Q: What does r2SCAN give for ordered AgMg1.5Zn0.5 (P6_3/mmc, no. 194)?
A: The formation energy from the elements is 0.07 eV/atom.

Q: What does LDA give for a MgAl(11-20) slab (R-3m, no. 166) (film 9.1 angstroms in thickness) (remark: doubtful)?
A: The density of electronic states g(E) within roughly 0.2 eV on either side of the Fermi level is 0.465 states/eV per atom.

Q: What does rev-vdW-DF2 give for a two-dimensional crystal of ordered WSe1.5S0.5 (Cm, no. 8) (1-layer slab)?
A: The calculated min. direct gap is 1.635 eV.

Task: estimate the PBEsol result for a (10-10)-oriented film of AuCdSn2 (approximately 12 Å thick, indexed in the ordered unit cell, with Si on the outermost Sn sites).
Answer: E_vac − EF 4.48 eV

Q: What does HSE06 give for the (111) surface of diamond-cubic Ge (Fd-3m) (10.0 Å film, hydrogen-capped)?
A: The E_vac − E_VBM is 4.87 eV.

Task: estimate the PBE result for the (11-20) surface of TiNbC2 (R-3m) (7.7 Å film).
Answer: density of electronic states g(E) within roughly 0.2 eV on either side of the Fermi level 0.349 states/eV per atom

Q: What does r2SCAN give for a ZrN(10-10) slab (P6_3/mmc, no. 194) (film 11.0 angstroms in thickness)?
A: The E_vac − EF is 3.61 eV.
In the lab, ZrN (Fm-3m) shows a work function of 3.9 eV.

Q: What does PET-OMat-S (machine-learned potential) give for NaLiMgMn3O8 (R3m, no. 160)?
A: The isotropic shear modulus μ (Hill approximation) is 50.53 GPa, the VRH-averaged elastic modulus E is 128.8 GPa, the highest Gamma-point phonon wavenumber of the calculated cell is 650.5 cm-1, the energy of mixing ΔE_mix (reference states: Li2MgMn3O8 and Na2MgMn3O8, both in space group R-3m) is 5.389 meV atom⁻¹, the Poisson's ratio (Voigt–Reuss–Hill average) is 0.275 and the longitudinal sound velocity vl (polycrystalline) is 6.590 km/s.

Q: What does PW91 give for a (110) film of RuNi (about 9 Å thick ({100} on the underlying cubic axes), with Al for the outermost Ru)?
A: The density of electronic states g(E) within roughly 0.2 eV on either side of the Fermi level is 1.049 states/eV per atom.

Task: estimate the PBE result for the (11-20) surface of Si2CGe (P3m1) (6.9 Å film).
Answer: E_vac − E_VBM 4.41 eV

Task: estimate the SevenNet-0 (machine-learned potential) result for a neutral Li interstitial in SnGeO2 (P4/nmm) (32-atom cell, from the pure elements) (remark: doubtful: it includes the strain energy of another functional's geometry).
Answer: E_f -0.39 eV

Q: What does PBEsol give for Ti2NbVO8 (C222, no. 21) (remark: doubtful: it includes the strain energy of another functional's geometry)?
A: The formation energy from the elements is -2.84 eV/atom.

Task: estimate the LDA result for the (001) surface of TiAl2 (I41/amd) (18.1 Å film) (remark: doubtful: it includes the strain energy of another functional's geometry).
Answer: E_surf 1.84 J/m^2

Q: What does RPBE give for the (100) surface of Ga3Al2As5 (Imm2) (8.1 Å film) (remark: doubtful: it includes the strain energy of another functional's geometry)?
A: The E_surf is 0.52 J/m^2.

Task: estimate the PBEsol result for a (111) film of Fe3Pt (about 9 Å thick).
Answer: density of electronic states g(E) within roughly 0.2 eV on either side of the Fermi level 1.207 states/eV per atom and largest single-site spin moment (m_max) 2.895 μB

Task: estimate the PBEsol result for a CdBiS2Cl(001) slab (Pnma, no. 62) (film 6.3 angstroms in thickness).
Answer: E_vac − E_VBM 5.43 eV